DFT results

[PBEsol] α-cristobalite SiO2(101) with 4.9 single silanols per nm², band of the bend of OH bonded to Si (mixed with the Si-O stretch of OH bonded to Si; motion of the slab's own bonds; 3 modes per cell) at the reacting site after the step Ga-O-H* + HfCl4 → Ga-O-HfCl3* + HCl (earlier: GaMe3 binds at O-H and loses Me as CH4, then H2O replaces the grafted group's Me with OH, releasing CH4 (twice)), 1.6 nm² cell (remark: such values missed their lab check in r2SCAN+rVV10; another conformer than in r2SCAN+rVV10; the product may have lower forms): intensity-weighted mean harmonic frequency = 885 cm-1